Calculated properties

At the SOGGA level, the (110) surface of Pd2NiAu3Sn6 in C2/m (12.1 Å film) shows a calculated Eg of 0.00 eV.
At the DFT (LDA) level, the neutral Te vacancy (VTe) in a sheet of Li₂TeI₆ (63-atom cell) shows an E_vac − EF of 5.83 eV.
According to DFT-PBEsol, the (110) face of RuPdAs in F4̄3m (10.1 Å film) has an average DOS within approximately ±0.2 eV of the Fermi level of 0.621 states/eV per atom.
At the DFT-HSE06 level, MgCdZn₃Te₅ in R3m shows a calculated Eg of 1.90 eV.
According to MACE-MPA-0 (machine-learned potential), a neutral Ni-on-Ti antisite defect (NiTi) in MgTiNi₄ in F4̄3m (24-atom cell, from the pure elements) has a formation energy E_f of 1.67 eV.
According to DFT-PBEsol, C replacing P (CP) (next to 3 Mo and 3 Ta) in TaWMo₂P₄ in P3m1 (1 in 16) has an average DOS within approximately ±0.4 eV of the Fermi level of 0.384 states/eV per atom.
At the DFT-r2SCAN level, NbAl8 in C2/m (middle pair) shows an average DOS within approximately ±0.4 eV of the Fermi level of 0.396 states/eV per atom.
At the DFT-PBEsol level, Zr₄IrPt₃Ga₂Al₂ in Imm2 shows a ΔHf of -0.92 eV/atom.
At the v2-sregTM level, the (010) face of HfZrGe₂ in Pmc2₁ (16.0 Å film) shows an E_vac − EF of 3.88 eV.
At the DFT-r2SCAN level, ZnPbTi4N2 in P-6m2 shows an average DOS within approximately ±0.4 eV of the Fermi level of 0.558 states/eV per atom.
At the r2SCAN+D3(BJ)-ATM level, N replacing O (NO) (next to 2 Sn and 2 Zn) in Zn₄HfSnO₈ in P2/m (1 in 16) shows an energy of substitution of 4.71 eV.
At the DFT-r2SCAN level, P replacing S (PS) in CuAu-ordered CuInS₂ in P4̄m2 (1 in 16) shows an energy of substitution of 1.29 eV.
At the DFT-r2SCAN level, a sheet of HBiSe2O6 (remark: doubtful) shows an ionization potential (IP) of 6.29 eV.
At the DFT-HSE06 level, the (101̄0) face of MgZrAl in P6̄2m (20.4 Å film) shows an E_vac − EF of 3.94 eV.
At the rVV10 level, Zr₂WTiTe₈ in C2/m (remark: without LO-TO splitting) shows a highest Γ-point phonon frequency of 230 cm-1.
According to N12, Cu substituting for Cd in chalcopyrite CdGeAs2 in I-42d (25% Cu) has a calculated occupied-unoccupied gap of 0.000 eV.
According to DFT-r2SCAN, the neutral Cl vacancy (VCl) (next to 2 Mg and 1 Mn) in MgMn₂Cl₆ in C2/m (36-atom cell) (remark: not the ground state; doubtful: the run may have ended in a false, metastable or unconverged electronic or spin state) has a total magnetic moment per cell of 39 μB.
According to rVV10, the neutral W vacancy (VW) in TaWO₄ in Cm (36-atom cell, from the pure elements) has a formation energy E_f of 3.49 eV.
At the rev-vdW-DF2 level, the (100) face of Ti₅WGe₂Si₂ in Cmmm (7.1 Å film) shows an average DOS within approximately ±0.2 eV of the Fermi level of 0.980 states/eV per atom.
According to DFT-r2SCAN, Nb₄Ru₈LiIn₃ in Pm3̄m has a ΔHf of -0.29 eV/atom.
At the DFT-r2SCAN level, Ge replacing Sn (GeSn) (site 1 of 2) in MoReSn₂S₈ in P1 (1 in 6) (remark: doubtful: it includes the strain energy of another functional's geometry) shows an energy of substitution of 0.48 eV.
According to DFT-r2SCAN, the (100) face of Cu₂InSn in Pmmn (6.1 Å film) (remark: doubtful) has an average DOS within approximately ±0.2 eV of the Fermi level of 0.358 states/eV per atom.
According to HISS, the (112̄0) face of FeCo₃Ni₂ in P3m1 (7.4 Å film) (remark: doubtful) has an E_vac − EF of 4.16 eV.
At the PET-OMat-S (machine-learned potential) level, the (110) face of Ti₂MnFe in Fm3̄m (6.2 Å film) shows a surface energy of 2.42 J m-2.
According to r2SCAN+rVV10, TaNb₃N₄ in Pmm2 has an average DOS within approximately ±0.4 eV of the Fermi level of 0.188 states/eV per atom.
According to DFT-HSE06, the (101̄0) face of Mg₃La₃Pd₂In in P6̄2m (13.0 Å film) has an E_vac − EF of 2.78 eV.
According to DFT-r2SCAN, a neutral Ir vacancy (next to 2 In and 10 Ir) in Ir7In in Fm-3m (32-atom cell) has a mean outward relaxation of the nearest neighbours around the defect of -0.015 Å and a maximum host-atom displacement of 0.193 Å.
According to DFT (LDA), the (010) face of Pd₃Au₄Cu in C2/m (10.0 Å film) has an E_vac − EF of 5.43 eV.
At the DFT-r2SCAN level, the neutral S vacancy (VS) (site 2 of 3) in HfSn₃S₇Se in R3m (24-atom cell, from the pure elements) shows a formation energy E_f of 1.59 eV.
According to DFT-r2SCAN, BaAu3TlIn2 in Pm has a calculated density of 11.03 g cm⁻³, an avg. NN distance rNN of 2.905 Å, a unit-cell edge length a of 7.964 Å, a lattice constant b of 4.707 Å, a c lattice constant of 9.332 Å and a β angle of the conventional unit cell of 90.14 °.
According to N12, the (100) face of Ca₆IrAg₅ in Cmmm (7.6 Å film) (remark: doubtful) has an average DOS within approximately ±0.2 eV of the Fermi level of 0.463 states/eV per atom.
According to PET-OMat-S (machine-learned potential), the (101) surface of Co2ZnAl3 in P4/mmm (10.9 Å film) has a surface energy of 1.74 J m-2.